Simulation summary

Crystal & Case & Method & Remark & Result \\
\hline
antipolar o-ZrO$_{2}$ (100) film (Pbca, freestanding, 6 cation layers thick) & hkl in the 10.1 × 5.3 × 5.1 Å cell setting, 1 NH$_{3}$/27 Å² adsorbed on each face & PBEsol on r2SCAN+rVV10 geometries & not checked against measurements; sensitive to the arrangement of H & size of the vacuum-level shift from one face to the other 0.01 eV \\
isolated slab with 8 metal-atom layers built from bulk ferroelectric Pca21 HfO$_{2}$ in the (110) orientation & bulk P along [001], NH-substituted surfaces (3 O replaced per 36 Å² on each) & LDA on r2SCAN+rVV10 geometries & not checked against measurements; sensitive to the arrangement of H & size of the vacuum-level shift from one face to the other 0.01 eV \\
unsupported (010) nanosheet comprising 6 cationic layers of orthorhombic Pbcn-Hf$_{0.5}$Zr$_{0.5}$O$_{2}$ & indices in the a, b, c = 4.9, 5.7, 5.2 Å setting, Hf/Zr alternating plane by plane, after adsorption of 1 H$_{2}$O per side per 26 Å² cell & r2SCAN+rVV10 & not checked against measurements; it may have no barrier to the lower form; sensitive to the arrangement of H; only metastable & size of the vacuum-level shift from one face to the other 0.39 eV; ionization energy shift with respect to the bare film (referenced to the bulk band edge, average of both faces) -0.19 eV \\